MACE-MPA-0 (machine-learned potential) gives cubic Mg3Sb2P4 (P-43m) (+1.2% (001) biaxial strain) (remark: without LO-TO splitting) a highest-frequency Γ mode without LO–TO splitting of 256 1/cm.
PET-OMAD-S+D3(BJ) (machine-learned potential) predicts that trigonal Sn3TiS2Se6 (P-3m1) (remark: without LO-TO splitting) has a highest-frequency Γ mode without LO–TO splitting of 336 1/cm.